[rev-vdW-DF2] reaction cyclo[CH2CH2CH2CHCHCH]* → chd* + H* on Al-terminated Al3Ti(110), chd: 1,3-cyclohexadiene (remark: not checked against measurements): reaction energy (each species adsorbed separately) = 0.66 eV
[LAK on r2SCAN geometries] a-InGaZnO (In:Ga:Zn = 3:1:2), O atom (bonded to 4 In; 3.47 Å from the defect) at interstitial H (charge +1; as a hydroxyl; nearest metals Zn at 2.2 Å, Ga at 2.5 Å, In at 2.6 Å, In at 2.9 Å and In at 2.9 Å) (remark: such values missed their lab check; a learned potential made the glass): quadrupole coupling C_Q of ¹⁷O = -2.30 MHz